Calculated properties

Compound  Symmetry  Case  Theory  Remark  Result
6R-tantalum(IV) sulfide  -  Pb(Ta) (site 2 of 2), sublattice concentration 1/8  HSE06 hybrid DFT  doubtful: it includes the strain energy of another functional's geometry  energy of substitution 5.2 eV
Co8Ga  I4/mmm  (001) surface, 3.5 Å film  DFT (PBEsol)  -  total magnetic moment per atom 1.5 Bohr magnetons per atom